| Compound | Symmetry | Case | Method | Remark | Result |
|---|---|---|---|---|---|
| ordered W₀.₅Mo₀.₅O₂ | #65 | - | LDA | - | atomic volume 11 Å³/atom |
| MnFe₃ | #25 | -1.6% biaxial strain parallel to (010) | PW91 | - | average DOS within approximately ±0.2 eV of the Fermi level 1.103 states/eV per atom; average electron speed at the Fermi level 3.159 10⁵ m/s; strain energy Es 13.18 meV atom⁻¹; average in-plane normal stress (+ tensile, − compressive) -11.87 GPa |
| PbO | - | sheet, +0.5% biaxial strain in its plane | MACE-MPA-0 (machine-learned potential) | - | strain energy Es 0.325 meV atom⁻¹; average in-plane stress (tensile positive) 0.243 N/m |
| ordered In₀.₇₅Ga₀.₂₅Sb | #25 | - | MACE-MPA-0 (machine-learned potential) | - | bulk modulus K 43 GPa |
| AlIn₄GaS₆ | - | freestanding sheet, constrained to the AlIn₄GaSe₆ lattice | PBEsol | doubtful | E_vac − E_CBM 4.9 eV |
| Y2InGaS6 | P-6m2 | - | PBEsol | - | electron effective mass m* 0.17 mₑ |
| ordered CdSe₀.₅Te₀.₅ | - | freestanding sheet | HSE06 | doubtful: the step to a band edge, which was taken from another method's bands, may not hold here | E_vac − E_CBM 4.5 eV |
| CaCu₂P₂ | #139 | - | r²SCAN | - | atomic volume 16 Å³/atom |
| TiMoSi₂ | #26 | - | PBE | - | lattice parameter a 3.905 Å; unit cell dimension b 4.879 Å; cell length c 6.105 Å; D_calc 5.710 g/cc; mean nearest-neighbour (NN) spacing 2.499 Å; min. Ti–1NN distance 2.528 Å |
| BeCd₄Zn₃Se₈ | #6 | - | LDA | - | directional harmonic mean hole mass ⟨1/mh*⟩⁻¹ 0.240 mₑ |
| Na2ScBiSb | P4/nmm | - | LDA | - | calculated energy gap 0.0 eV |
| LiY₆Ag | #187 | - | PBE | - | D_calc 4.695 g/cc; mean nearest-neighbour (NN) spacing 3.361 Å; lattice parameter a 6.964 Å; cell length c 5.458 Å; mean distance d_avg of the 12 nearest atoms from the Li site 3.423 Å |